First-principles data

When an O atom (bonded to 1 In and 3 Zn; 3.61 Å from the defect) at an O vacancy (charge +2; the missing O was bonded to 1 In and 2 Zn; nearest metals Zn at 1.9 Å, Zn at 2.3 Å, In at 2.4 Å, Zn at 3.3 Å and In at 3.3 Å) in amorphous InGaZnO<sub>4</sub> generated with a cooling rate of 270 K/ps is calculated with LAK on r²SCAN geometries (remark: such values missed their lab check; a learned potential made the glass), the ¹⁷O C_Q is 1.91 MHz.